Computed values

Formula  Space group  Theory  Elastic stiffness constant C44 [GPa]  Elastic stiffness constant C55 [GPa]  Elastic stiffness constant C66 [GPa]  Elastic stiffness constant C15 [GPa]  Elastic stiffness constant C25 [GPa]  Elastic stiffness constant C35 [GPa]
monoclinic Ba₂CaAg₂S₄  C2/m  r²SCAN+rVV10  22.3  30.6  26.1  0.8  -0.8  1.2